When SrRhSi (P4/nmm) is calculated with PET-OMat-S (machine-learned potential), the lowest zone-centre optic mode frequency (negative when imaginary) is 92.24 cm⁻¹.
When Al4NAs3 (Pmm2) (lattice fixed to that of Ga4NAs3) is calculated with DFT-r2SCAN, the lowest zone-centre optic mode frequency (negative when imaginary) is 93.52 cm⁻¹.
We ran DFT-PBEsol on CoAl2 (P-62m) and found that its lowest zone-centre optic mode frequency (negative when imaginary) is 156.0 cm⁻¹.
We ran DFT-HSE06 on MgTiCuZn (F-43m) (+1% equibiaxial strain in (110)) and found that its lowest zone-centre optic mode frequency (negative when imaginary) is 118.6 cm⁻¹.